First-principles data

## the gas-phase ligand exchange IrF6 + BH3 → IrHF5 + BH2F
PBE0-D3(BJ)//ωB97X-D3(BJ) results
remark: not checked against measurements; strong spin-orbit coupling is left out
heat of reaction ΔH at 298 K: -160.8 kJ/mol

## SiC in F-43m, substitutional N on the C site at the (111) intrinsic stacking fault, in the q = +1 charge state
HSE06 on r2SCAN geometries (VASP) results
remark: not checked against measurements; uncertain by about 0.01 eV from the potential step across the fault
dopant segregation energy at the site closest to the fault plane, taken from the side of the polar fault with the lower dopant energy, negative values meaning segregation is favored: 0.177 eV
dopant segregation energy at the most favorable site near the fault, taken from the side of the polar fault with the lower dopant energy, negative values meaning segregation is favored: -0.002 eV

## neutral He atom interacting with a neutral Se atom in vacuum, lowest state found, E(AB) − E(A) − E(B)
scalar-relativistic CCSD(T) results
remark: not checked against measurements
interatomic potential energy U(r) at r = 2.2 Å: 0.391 eV
interatomic potential energy U(r) at r = 2.4 Å: 0.193 eV
interatomic potential energy U(r) at r = 2.6 Å: 0.090 eV
interatomic potential energy U(r) at r = 2.8 Å: 0.039 eV

## the gas-phase ion-pair formation e⁻ + Ru(NMe2) → Ru⁺ + NMe2⁻ + e⁻
PBE0-D3(BJ)//ωB97X-D3(BJ) results
remark: not checked against measurements; an atom's spin-orbit lowering may be too small
Eth (thermochemical, 0 K): 9.10 eV

## free-standing (112) slab of tetragonal (P42/nmc) ZrO2 with 3 cation layers, hkl relative to a 3.6 Å × 3.6 Å × 5.2 Å cell, unpassivated, symmetry enforced
r2SCAN+rVV10 results
remark: the same calculation in HSE06 missed its lab check; keeps its phase only while its symmetry is held; the k-mesh can miss a band edge
ionization energy (IE) from the bulk VBM to the mean vacuum level of the two faces: 6.48 eV

## rutile GeO2, In_Ge defect, chemical potentials referenced to the elemental phases
rev-vdW-DF2 with HSE06 band edges results
remark: not checked against measurements
defect formation energy with EF halfway between the VBM and CBM: 2.54 eV
lowest-formation-energy charge state at midgap: -1 e

## clean TiN(100) surface, reaction Ru(C6H6)(chd) → Ru(chd)* + C6H6* (and then C6H6 leaves to the gas; Ru(C6H6)(chd) = (benzene)(1,3-cyclohexadiene)ruthenium), lateral cell area: 1.16 nm²
RPBE//r2SCAN+rVV10 results
remark: r2SCAN+rVV10 missed its lab check on barriers; a higher saddle may lie on the way
transition-state energy relative to the separated reactants: 1.52 eV

## gaseous CoCp(CO), name: carbonyl(cyclopentadienyl)cobalt
r2SCAN-D4//ωB97X-D3(BJ) results
remark: a ground state's spin is unsure
AIE: 7.57 eV

## L12 Al3Sc(111) / 11 atomic planes of N-terminated rock-salt TiN(111) / L12 Al3Sc(111) junction, bottom layer first, surface-cell ratio 1:4:1, strain ≤ 2.3%, close-packed directions parallel, both leads aligned
PBEsol + Landauer transport results
remark: the same calculation in r2SCAN missed its lab check on sharp joins of pure metals; an idealized interface
RA: 4.41 fΩ m²
R̄: 70.6 %
G/A (Landauer): 0.1600 ×10¹⁵ S/m²

## unimolecular decomposition IrOBr3⁻ → O⁻ + IrBr3 in vacuum
ωB97M-V//ωB97X-D3(BJ) results
remark: not checked against measurements; unsure, as CCSD(T) disagrees
0 K dissociation energy: 6.02 eV

## the reaction cyclo[C(CH3)CH2CH2CHCH]* → MeCpH* + H* on Pt(111), MeCpH: 1-methylcyclopentadiene
r2SCAN+rVV10//rev-vdW-DF2 results
remark: not checked against measurements
ΔE of reaction with adsorbates at infinite separation: -0.41 eV

## O-covered Mo(110) (0.50 ML, threefold sites, 2×1), C atom (bonded to 3 H and N; one of 3 alike) of intact adsorbed NMe3, surface coverage 0.89 nm⁻²
r2SCAN+rVV10 results
shortest C–H bond: 1.09 Å
longest C-H bond distance: 1.10 Å
length of the C–N bond: 1.47 Å
height along the surface normal, measured from the adsorbate-free slab's topmost heavy atom: 2.0 Å

## the gas-phase dissociation Rh(CO)2⁺ → Rh(CO)⁺ + CO
ωB97M-V//ωB97X-D3(BJ) results
remark: not checked against measurements; unsure, as CCSD(T) disagrees; a ground state's spin is unsure
0 K dissociation energy: 1.26 eV

## [SnCl2(H2O)4]²⁺(aq), octahedrally coordinated, singlet spin state
ωB97M-V/SMD//B3LYP-D4 with no outer waters results
Sn–Cl Wiberg bond index: 0.80
minimum tin–water Wiberg bond index: 0.36
largest Sn–water Wiberg bond order: 0.38

## a-Al2O3 with OH coverage of 7.2 nm⁻², B atom (in B2H6; bonded to 4 H) of reacted B2H6 (rearranged), surface coverage 0.90 nm⁻²
HSE06 ΔSCF on r2SCAN+rVV10 geometries results
remark: not checked against measurements; one small patch, and a learned potential made the glass; the surface is metastable, as it has a lower form; other products may be lower
BE(B 1s) − BE(B 1s, B bonded to 4 H and B in B2H6 gas): -3.20 eV

## amorphous mixed oxide of indium, gallium and zinc in the atomic proportions 1:3:6, O atom (bonded to 4 Zn; 3.36 Å from the defect) at an O vacancy holding two H (charge +2; as one H on metal and a hydroxyl; the missing O was bonded to 1 Ga and 3 Zn; nearest metals Ga at 1.7 Å, Zn at 2.0 Å, Zn at 2.1 Å, Zn at 2.4 Å and Ga at 3.3 Å)
LAK on r2SCAN geometries results
remark: such values missed their lab check; a learned potential made the glass; includes a lasting rearrangement of the glass; the sign means little, as η is near 1
C_Q (e²qQ/h) of ¹⁷O: 1.70 MHz

## bare Cu(111), H2 adsorbed on a full inhibitor layer of methanethiol (bound by MeSH → CH3S* + ½ H2; 6.1 per nm²), 1.48 nm² cell
transition-state theory on rev-vdW-DF2//r2SCAN+rVV10 results
remark: r2SCAN+rVV10 missed its lab check on layers' densities and losses
log10 of the rate coefficient for molecular desorption in s⁻¹ at 350 °C: 13.0
log10 of the rate coefficient for molecular desorption in s⁻¹ at 450 °C: 12.9

## low-density amorphous structure of InGaZnO4 at 5.53 grams per cubic centimetre, O atom (bonded to 3 In and 1 Zn; 2.59 Å from the defect) at an O vacancy holding two H (charge +2; as one H on metal and a hydroxyl; the missing O was bonded to 4 In; nearest metals In at 2.3 Å, In at 2.3 Å, In at 2.3 Å, In at 2.6 Å and Ga at 3.6 Å)
LAK on r2SCAN geometries results
remark: such values missed their lab check; a learned potential made the glass
C_Q (e²qQ/h) of ¹⁷O: -2.09 MHz

## gaseous Ga(C5Me5), name: (pentamethylcyclopentadienyl)gallium
ωB97X-D3(BJ) results
Hirshfeld partial charge on gallium: 0.10 e
Hirshfeld charge on the pentamethylcyclopentadienyl ligand: -0.10 e

## aqueous oxidation of the Si-C bond of Si(OSiH3)3-CH3 (a cluster model of a low-k organosilicate) by peracetic acid, reactants plus 3 explicit H2O, etchant conc. 1 M, multistep oxidative route
ωB97M-V/SMD//B3LYP-D4 results
remark: this method missed its lab check; probably too high, as this functional overestimates saddles with a long O-O bond
electronic energy of the second transition state relative to the separated reactants (C-O forms, Si-C breaks, O-O breaks and H transfer): 96.7 kJ/mol

## SiO2(101) (α-cristobalite, single SiOH: 4.9 nm⁻²), C atom (in C10H24MoN3; bonded to 3 H and C; one of 6 alike) of the adsorbed product of the step O-H* + Mo(NtBu)2(NMe2)2 → O-Mo(NtBu)2(NMe2)* + HNMe2, surface coverage 0.61 nm⁻²
PBEsol ΔSCF on r2SCAN+rVV10 geometries results
remark: not checked against measurements; the product may have lower forms
core-level C 1s binding-energy shift (relative to C bonded to 3 H and C in gaseous Mo(NtBu)2(NMe2)2): 0.03 eV

## wurtzite AlN co-doped with Zn (8.33% of cation sites) and Ti (8.33% of cation sites), fully relaxed Al40Zn4Ti4N48 supercell, one special quasi-random structure
HSE06 results
remark: this method missed its lab check
calculated bandgap (counting any defect levels): 3.07 eV

## gas-phase dissociation InMe(iPr) → InMe + iPr
r2SCAN-D4//ωB97X-D3(BJ) results
remark: not checked against measurements
bond dissociation energy at 0 K: 0.67 eV

## an isolated pair of neutral P and Ti atoms, lowest electronic state found, relative to the separate atoms
scalar-relativistic ωB97M-V results
remark: not checked against measurements
interatomic potential energy U(r) at r = 1 Å: 70.09 eV
interatomic potential energy U(r) at r = 1.1 Å: 43.71 eV
interatomic potential energy U(r) at r = 1.2 Å: 27.53 eV
interatomic potential energy U(r) at r = 1.3 Å: 17.46 eV
interatomic potential energy U(r) at r = 1.4 Å: 10.51 eV
interatomic potential energy U(r) at r = 1.5 Å: 5.658 eV